Computed values

At the r2SCAN+rVV10 level, silicon-site germanium in scandium cobalt silicide (Sc2Co3Si) (space group P6_3/mmc) (1 in 6) shows a density of states within about 0.4 eV of the Fermi level of 0.943 states/eV per atom.
According to GGA-PBEsol, titanium-site niobium in titanium silicide (Ti3Si) (space group Pm-3n) (1 in 24) has a density of states within about 0.4 eV of the Fermi level of 1.386 states/eV per atom.
According to DFT-LDA, the Nb-Cu-Al compound Nb2CuAl3 (space group P6_3/mmc) has a density of states within about 0.4 eV of the Fermi level of 0.372 states/eV per atom.
At the HSE level, a neutral missing palladium atom (site 3 of 5) in chromium palladium telluride (CrPd14Te) (space group P4/mmm) (32-atom cell) shows a density of states within about 0.4 eV of the Fermi level of 0.703 states/eV per atom, a spin polarisation near the Fermi level of 38.05 % and a largest spin moment on one atom of 3.744 μB.
At the GGA-PBEsol level, silicon-site arsenic in B2 FeSi (1 in 16) shows a density of states within about 0.4 eV of the Fermi level of 0.622 states/eV per atom.
According to SCAN+rVV10, Hg substituting for Au in Ca2AuCuP2 (space group P-6m2) (1 in 4) has a density of states within about 0.4 eV of the Fermi level of 0.278 states/eV per atom.
According to GGA-PBEsol, rhodium-site lutetium in A15 Cr3Rh (space group Pm-3n) (12.5% Lu) has a density of states within about 0.4 eV of the Fermi level of 1.334 states/eV per atom, a spin polarisation near the Fermi level of 0.66 % and a largest spin moment on one atom of 0.107 μB.
At the r2SCAN+SOC level, a neutral missing silicon atom in lanthanum rhodium indium silicide (La3RhIn3Si2) (space group P31m) (27-atom cell) shows a density of states within about 0.4 eV of the Fermi level of 0.480 states/eV per atom.
At the r²SCAN level, copper-site magnesium (site 1 of 2) in Cu3SbS4 (space group Pmn2_1) (1 in 12) shows a density of states within about 0.4 eV of the Fermi level of 0.295 states/eV per atom.
At the OFR2 level, sulfur-site chlorine in Nb2W2STe7 (space group P3m1) (1 in 4) shows a density of states within about 0.4 eV of the Fermi level of 0.511 states/eV per atom.
At the HSE level, hafnium molybdenum silicide (Hf5MoSi4) (space group P4/m) shows a density of states within about 0.4 eV of the Fermi level of 0.349 states/eV per atom.
According to GGA-PBEsol, Sn substituting for Ga (next to 8 Ga and 4 Mg) in MgGa6Al (space group P4/mmm) (16.7% Sn) has a density of states within about 0.4 eV of the Fermi level of 0.389 states/eV per atom.